DFT results

Crystal, System, Functional, Remark, Spin-up minus spin-down s-electron count in the atomic PAW sphere [electrons], α minus β p-electron population in the atom's PAW sphere [electrons], d component of the site-projected spin magnetisation (PAW sphere) [electrons]
amorphous InGaZnO4 with a low mass density of 5.53 g cm⁻³, "In atom (neighbours O at 2.03, 2.05, 2.22, 2.26, 2.27 and 2.60 Å; nearest metal Zn at 3.13 Å; 4.59 Å from the defect) at an O vacancy holding one H (charge 0; as H on metal; the missing O was bonded to 2 In and 1 Ga; nearest metals In at 1.7 Å, In at 2.1 Å, Ga at 2.9 Å, Zn at 3.0 Å and Ga at 3.1 Å)", LAK on r²SCAN geometries, a learned potential made the glass; it may ionize in a larger cell; this form is never the stable one in HSE06, 0.002, 0.000, 0.000